CaO2 (Cmcm) / r2SCAN / formation energy: -2.09 eV per atom; vs lab value: CaO2 (C11, I4/mmm): formation enthalpy -652.7 kJ/mol (298.15 K)
tetragonal TiZn (P4/mmm) / r2SCAN / density of states within about 0.4 eV of the Fermi level: 0.547 states/eV per atom / spin polarisation near the Fermi level: 7.23 % / largest spin moment on one atom: 0.766 μB